formula; symmetry; case; theory; remark; result
ordered AlP0.75As0.25; P-4m2; +1.6% uniaxial strain along [100], other dimensions held; OFR2; -; "energy relative to the unstrained cell 2.282 meV/atom; uniaxial stress, positive in tension 2.447 GPa"
PdTeSe4; P2/m; -; PET-OMAD-S (machine-learned potential); -; energy of formation -0.16 eV/atom
Ti2VAlC2; P3m1; -; PBEsol; -; "elastic constant C33 318.2 GPa; elastic constant C44 144.7 GPa; Poisson's ratio (Hill average) 0.190; longitudinal speed of sound in a polycrystal 8.849 km/s; transverse speed of sound in a polycrystal 5.474 km/s; elastic Debye temperature 789.0 K"
AuCuIn2S4; I-4; -; r2SCAN; -; volume 22.6 Å³/atom
Bi3InSe3Te3; R3m; -; optPBE-vdW; -; hole mass (harmonic mean over directions) 0.508 m_e
TaMoPt6; P-6m2; -; SCAN; -; density of states within about 0.2 eV of the Fermi level 0.518 states/eV per atom
SrPd2Ga3; P6/mmm; -; PET-OMat-S (machine-learned potential); -; lowest optical phonon at the zone centre (negative if imaginary) 61.82 cm⁻¹
Ru3ZnSiGe; I4/mmm; -; MACE-MPA-0 (machine-learned potential); -; elastic Debye temperature 426.6 K
Zr2CuSn; P4/mmm; -; HSE12s; -; volume 19.8 Å³/atom
Nb4Ru; R-3m; -; r2SCAN; -; volume 17.0 Å³/atom
TiWB2; Amm2; -; vdW-DF-cx; -; "density of states within about 0.2 eV of the Fermi level 0.214 states/eV per atom; mean Fermi velocity 4.619 10⁵ m/s"
ordered Hf0.5Zr0.5S2; P2/m; -3% uniaxial strain along [010]; HSE06+D3; without LO-TO splitting; top optical phonon 364 cm-1